r2SCAN predicts that S substituting for Ni at the metastable form of the coincidence interface of Si-terminated NiSi2(111) with O-terminated α-quartz SiO2(0001) (most energetically favourable site, 1 impurity atom per 0.88 nm², cell matching 7:4, misorientation 19.1°, strain on SiO<sub>2</sub> 2.4%/2.4%) (remark: an idealized interface, with no sites tried inside the SiO2; the partner has distorted; the clean interface may be only metastable) has a shortest S-Si distance from the solute of 2.15 Å, a shortest S-Ni distance from the solute of 2.16 Å, a shortest S-O distance from the solute of 2.81 Å, a Bader charge of the S solute of -1.01 e and a Voronoi volume of the S solute of 18.4 Å³.